Computed values

HSE06 ΔSCF on r2SCAN+rVV10 geometries gives a surface Zr atom (bonded to 6 O and H; 1.8 Å below the adsorbate-free surface's top heavy atom) beside intact adsorbed SiH2(NHtBu)2 on hydroxylated monoclinic ZrO₂(1̄11) surface (4.5 bridging OH/nm²) (coverage = 0.75/nm2) (remark: its lab check passed, but had no case like this; its calibration, in a metal, may not carry over; a bond of the surface opens; less sure for a transition metal in a compound) a binding energy E_b of the zirconium 3d5/2 level with respect to the vacuum level of the surface without adsorbates (calibrated to one measured line) of 186.18 eV.